{"compound": "gaseous RuCl(NH2)", "system": "name: amidochlororuthenium", "method": "binary-encounter-Bethe (BEB) theory on G0W0 levels//ωB97X-D3(BJ)", "remark": "not checked against measurements", "total ionisation cross section σ_ion for 70 eV electrons [Å²]": 12.6, "total ionisation cross section σ_ion for 100 eV electrons [Å²]": 12.2, "total ionisation cross section σ_ion for 200 eV electrons [Å²]": 9.72, "total ionisation cross section σ_ion for 500 eV electrons [Å²]": 5.74, "total ionisation cross section σ_ion for 1000 eV electrons [Å²]": 3.49}
{"compound": "Ba-doped tetragonal (P42/nmc) Hf₀.₅Zr₀.₅O₂ with Ba on 3.12% of cation sites and compensating vacancies on 1.56% of O sites", "system": "Zr₁₆Hf₁₅BaO₆₃ SQS supercell, one configuration, matched to the polar phase's (001) plane at +3% biaxial strain, own lowest-energy orientation", "method": "HSE06 on r²SCAN+rVV10 geometries", "remark": "not checked against measurements; the tetragonal cell is distorted, and is tetragonal only on average", "E_HOMO − E_HOMO(polar Pca2_1 film), anion-aligned [eV]": -0.16, "ΔE_CBM vs polar Pca21 film (anion alignment) [eV]": 0.43}
{"compound": "gas-phase dissociative electron attachment e⁻ + ScH(OiPr)2 → ScH(OiPr)⁻ + OiPr", "method": "r²SCAN-D4//ωB97X-D3(BJ)", "remark": "not checked against measurements", "thermodynamic energy threshold E_thr at 0 K [eV]": 4.25}
{"compound": "interstitial H near the interface of Si2N2O on Si(001)", "system": "8.4 Å into the Si from interface 1, bonded to 2 Si at charge +1, bonded to 1 Si at charge -1", "method": "HSE06", "remark": "one site in one model; this method missed its lab check", "effective U for charge state 0 [eV]": -0.28}
{"compound": "MgO (magnesium oxide)", "space_group": "#225", "system": "substitutional vanadium impurity at the Mg site, spin state with total moment 1 μB for defect charge +2 and 2 μB for defect charge +1", "method": "DD-r²SCAN", "offset ΔQ of the potential energy curve minima for charge states +2 and +1 [amu^½ Å]": 1.23, "largest atom displacement on changing charge state, +2/+1 [angstrom]": 0.15}
{"compound": "amorphous oxide with a metal composition of In:Ga:Zn = 2:1:3", "system": "O atom (bonded to 1 In and 3 Zn at 1.93 to 2.21 Å), defect-free quenched configuration #6", "method": "LAK on r²SCAN geometries", "remark": "such values missed their lab check; a learned potential made the glass", "oxygen-17 quadrupolar coupling C_Q [MHz]": 3.62}
{"compound": "amorphous SiO₂ slab bearing 4.1 OH per square nanometer of surface", "system": "band of the Hf-O stretch of OH bonded to Hf (the higher in wavenumber of 2 such; one mode per cell) at the reacting site after the step O-H* + O-Hf(OH)3* → (O)2Hf(OH)2* + H2O (earlier: HfCl4 binds at O-H and loses Cl as HCl, then H2O replaces the grafted group's Cl with OH, releasing HCl (three times)), 1.5 nm² surface cell", "method": "PBEsol", "remark": "not checked against measurements; one small patch, and a learned potential made the glass; the product may have lower forms", "integrated IR absorption intensity per cell, polarised along the surface normal [km/mol]": 81}
{"compound": "the gas-phase insertion RuOF4 + SiF2 → RuO(SiF3)F3", "method": "ωB97M-V//ωB97X-D3(BJ)", "remark": "this method missed its lab check on transition metals' reaction enthalpies; a species has a lower, rearranged form", "H(products) − H(reactants) at 298 K [kJ/mol]": -352.1, "reaction Gibbs free energy (T = 100 °C, p = 1 bar) [kJ/mol]": -294.0, "reaction Gibbs free energy (T = 200 °C, p = 1 bar) [kJ/mol]": -277.7, "reaction Gibbs free energy (T = 300 °C, p = 1 bar) [kJ/mol]": -261.5, "reaction Gibbs free energy (T = 400 °C, p = 1 bar) [kJ/mol]": -245.3}
{"compound": "outward F diffusion at the Ru/Si-terminated (110) facet of CsCl-type RuSi", "system": "F coverage 1.4 nm⁻², lowest-energy subsurface site (depth ≤ 2.15 Å) → lowest-energy adsorption site", "method": "rev-vdW-DF2 + harmonic transition-state theory", "remark": "not checked against measurements; the shallow and deep sites lie at nearly one depth; a host atom moved far off its site; metastable, as a structure with a displaced host atom lies lower; rough, as the saddle is mainly a motion of other atoms; the saddle leads to a state with a displaced host atom", "base-10 logarithm of the rate constant in s⁻¹ at 200 °C": 12.4, "base-10 logarithm of the rate constant in s⁻¹ at 300 °C": 12.5, "base-10 logarithm of the rate constant in s⁻¹ at 400 °C": 12.5}
{"compound": "0.5 ML O(3-fold hollow)/Mo(110)-(2×1)", "system": "C atom (bonded to H and 2 C; one of 2 alike) of intact adsorbed (benzene)(1,3-cyclohexadiene)ruthenium, adsorbed at an areal density of 0.89/nm²", "method": "r²SCAN ΔSCF on r²SCAN+rVV10 geometries", "remark": "not checked against measurements; partly dissociated, with a bond stretched by over 18%; at best metastable, as a reacted form is lower", "core-level C 1s binding-energy shift (relative to C bonded to H, 2 C and Ru in gaseous Ru(C6H6)(chd), a mean over 6 such atoms, after adding the adsorbate-free surface's work function) [eV]": -1.42, "initial-state part of the C 1s shift (relative to C bonded to H, 2 C and Ru in gaseous Ru(C6H6)(chd), a mean over 6 such atoms, after adding the adsorbate-free surface's work function) [eV]": 0.60, "final-state (screening) part of the C 1s shift (relative to C bonded to H, 2 C and Ru in gaseous Ru(C6H6)(chd), a mean over 6 such atoms, after adding the adsorbate-free surface's work function) [eV]": -2.02}
{"compound": "gaseous WCl5(AsH3)", "system": "name: (arsine)pentachlorotungsten", "method": "binary-encounter-Bethe (BEB) theory on G0W0 levels//ωB97X-D3(BJ)", "remark": "not checked against measurements", "Maxwell-averaged electron ionisation rate coefficient ⟨σv⟩ at Te = 2 eV [m³/s]": 7.3e-16, "Maxwell-averaged electron ionisation rate coefficient ⟨σv⟩ at Te = 3 eV [m³/s]": 6.2e-15, "Maxwell-averaged electron ionisation rate coefficient ⟨σv⟩ at Te = 5 eV [m³/s]": 4.1e-14, "Maxwell-averaged electron ionisation rate coefficient ⟨σv⟩ at Te = 10 eV [m³/s]": 2.1e-13}
{"compound": "ZrB2", "space_group": "P6/mmm", "system": "Pt on B's site, rich limits set by the pure elements or spontaneous vacancies, ignoring other compounds", "method": "r²SCAN", "remark": "not checked against measurements; may not be converged with the cell's size", "solution energy of Pt under Zr-rich conditions, relative to bulk Pt [eV]": 1.89, "solution energy of Pt under B-rich conditions, relative to bulk Pt [eV]": 3.49}
{"compound": "freestanding monolayer h-BN", "system": "one impact of a neutral 35 eV Ar atom, normal incidence, aimed 0.1 Å from the highest B atom, on a line passing 0.10 Å from an B at the top and 1.38 Å from an N at the top, slab at 0 K, depths below the host's highest atom, negative above it", "method": "r²SCAN molecular dynamics", "remark": "one trajectory, not a mean", "projectile nearest-neighbour distance after 1 fs [angstrom]": 3.47, "projectile nearest-neighbour distance after 6 fs [angstrom]": 2.82, "projectile nearest-neighbour distance after 11 fs [angstrom]": 2.18, "projectile nearest-neighbour distance after 16.3 fs [angstrom]": 1.57, "projectile nearest-neighbour distance after 21.1 fs [angstrom]": 1.31, "projectile nearest-neighbour distance after 24.5 fs [angstrom]": 1.52}
{"compound": "CH₃OH* → CH₃* + OH* over Ru(0001) precovered with 1,3-cyclohexadiene at 1.9 nm⁻²", "system": "1.59 nm² cell, chd: 1,3-cyclohexadiene", "method": "rev-vdW-DF2", "remark": "this method missed its lab check on clean surfaces' barriers; a structure isn't fully relaxed; the clean surface's cell may differ in width", "TS energy shift, covered minus clean surface, gas-referenced [eV]": -0.05}
{"compound": "ordered Ga₀.₅Al₀.₅Sb", "space_group": "#115", "system": "interstitial Pd atom (Pdᵢ), ordered phase of the alloy", "method": "r²SCAN+rVV10", "Bader charge of the Pd atom in charge state 0 [e]": -0.71}
{"compound": "cubic gallium arsenide", "system": "complex formed by a substitutional N impurity at the As site and Ga on the As site (NAs–GaAs), charge -1, spin 1/2, about C1 symmetry, nucleus: Ga with 4 Ga at 2.38 to 2.50 Å, part of the defect and with the most spin", "method": "HSE06", "spin density integrated over the atom's Voronoi cell [electrons]": 0.242, "p-orbital spin population in the atom's PAW sphere [electrons]": 0.203, "integrated d spin density inside the atomic PAW sphere [electrons]": 0.015}